tetragonal NdSb [P4/mmm, no. 123], Sb-121 Mossbauer data / r2SCAN+rVV10 / isomer shift against InSb (Sb): 0.19 mm/s / quadrupole coupling (Sb): -12.18 mm/s / field gradient Vzz (Sb): 27.8 ×10²¹ V/m² / field gradient's asymmetry (Sb): 0.00